Q: What does r²SCAN on r²SCAN+rVV10 geometries give for an F atom (in C2HF3O2; bonded to C; one of 3 alike) of reacted CF3COOH (inserted into a surface Si-Si bond) on Si(100)-(2×1) with every dimer capped by one OH and one H, the OH groups aligned on one side of the row (coverage 0.85 per nm²) (remark: other products may be lower)?
A: The Bader charge on F in the ground state is -0.67 e, the net Bader charge of the core-ionized fluorine atom, core-hole charge included is 0.07 e, the Bader electrons gained by the adsorbate upon core-hole creation (overestimates the charge transfer) is 0.20 and the spread of initial-state F 1s binding-energy shifts over like sites (maximum minus minimum) is 0.06 eV.